## trigonal LaYO$_3$ [P3m1], biaxially strained by +3% in the (0001) plane
vdW-DF-cx results
computed bandgap energy: 3.79 eV

## orthorhombic HfWO$_5$ [Pmc2$_1$]
HSEsol results
computed bandgap energy: 1.78 eV

## Zr2Fe3Ga [P63/mmc], +2.4% biaxial strain in the (10-10) plane
DFT-PBEsol results
computed bandgap energy: 0.00 eV

## AgInBr2 [P-3m1], +4.5% biaxial strain in the (0001) plane, other dimensions held
B3LYP results
computed bandgap energy: 2.76 eV

## orthorhombic HfZr$_3$Se$_8$ [Pmm2]
HSE06@PBE results
computed bandgap energy: 1.29 eV

## monoclinic SnGe$_4$C [C2]
optB88-vdW results
computed bandgap energy: 0.00 eV

## Ga2PAs [P3m1], -3% biaxial strain in the (10-10) plane, other dimensions held
HSE06@PBE results
computed bandgap energy: 1.51 eV
expt.: unstrained GaP0.5As0.5 (alloy, F-43m): band gap = 2.05 eV

## InGa2N2Sb [I-4m2]
DFT-HSE06 results
computed bandgap energy: 0.00 eV